First-principles data

Crystal & Symmetry & Method & Remark & Total magnetic moment per atom [μB per atom] \\
\hline
Gd2LuTiO5N & Cmc2_1, #36 & DFT-r2SCAN & the magnetic order is undecided & 0.00 \\